{"compound": "loss of one Cl atom from adsorbed MoCl₅ to the Mo(110) surface, leaving MoCl₄* and Cl*, at an oxygen precoverage of 6.2 atoms per nm²", "system": "slab area 1.12 × 10⁻¹⁴ cm² per cell", "method": "harmonic transition-state theory on r²SCAN+rVV10//rev-vdW-DF2", "remark": "the same calculation in rev-vdW-DF2 missed its lab check on clean surfaces' barriers; the layer rearranges into a higher form than its reference, and a lower one may exist; it may split as it lands; the saddle has no imaginary mode on a rigid slab; may be too fast, as any rise to the separated fragments isn't counted", "log10(k_1/s⁻¹), forward step, T = 200 °C": 11.8, "log10(k_1/s⁻¹), forward step, T = 300 °C": 11.9, "log10(k_1/s⁻¹), forward step, T = 400 °C": 12.0}
{"compound": "CHCHCH* + O* -> CHCHC* + OH* on Rh (211)", "method": "harmonic transition-state theory on r²SCAN+rVV10//rev-vdW-DF2", "remark": "the same calculation in rev-vdW-DF2 missed its lab check on barriers; the slab's lower magnetic state isn't used", "log10(k_f/s⁻¹) at 200 °C, per site at unit coverages": 2.1, "log10(k_f/s⁻¹) at 300 °C, per site at unit coverages": 4.0, "log10(k_f/s⁻¹) at 400 °C, per site at unit coverages": 5.3, "log10(k_rev/s⁻¹) at 300 °C, per site at unit coverages": -2.5}
{"compound": "elementary step CH₂OH* + * → CH₂* + OH* on Ru(0001)", "method": "harmonic transition-state theory on optB88-vdW//rev-vdW-DF2", "remark": "the same calculation in rev-vdW-DF2 missed its lab check on barriers", "log10(k_1/s⁻¹), forward step, T = 200 °C": 8.7, "log10(k_1/s⁻¹), forward step, T = 300 °C": 9.5, "log10(k_1/s⁻¹), forward step, T = 400 °C": 10.1, "log10(k_rev/s⁻¹) at 300 °C, per site at unit coverages": 0.6}
{"compound": "surface reaction SiCl_ads + H_ads → HCl_ads + Si_ads on Ir(111)", "method": "harmonic transition-state theory on r²SCAN+rVV10//rev-vdW-DF2", "remark": "the same calculation in rev-vdW-DF2 missed its lab check on barriers", "log10(k_f/s⁻¹) at 200 °C, per site at unit coverages": -8.6, "log10(k_f/s⁻¹) at 300 °C, per site at unit coverages": -4.9, "log10(k_f/s⁻¹) at 400 °C, per site at unit coverages": -2.2, "log10(k_rev/s⁻¹) at 300 °C, per site at unit coverages": 10.2}